Within r2SCAN+rVV10, a trigonal Ge$_2$Sb$_2$Te$_5$(0001)/orthorhombic Ag$_2$O$_3$(110) junction is found to have a work of separation of 1.98 J m⁻², a shortest interatomic distance across the interface of 1.85 Å and an interfacial dipole shift of -1.97 eV.

P63/mmc Ho(10-10) on Pna21 MgGeN2(010) was studied in r2SCAN+rVV10 (remark: this method failed a lab check: work of separation), where its work of separation equals 2.75 J m⁻².

4H-SiC covered by a-Hf$_{0.9}$Zn$_{0.1}$O$_{1.16}$N$_{0.5}$ was studied in r2SCAN with hybrid band edges (remark: a learned potential made the glass), where its ΔE$_v$ (hole barrier) equals 0.984 eV.

Within r2SCAN+rVV10, Tl(0001) on YB-ended YB2(11−21) (aluminium diboride structure) is found to have an interface spacing of 2.10 Å.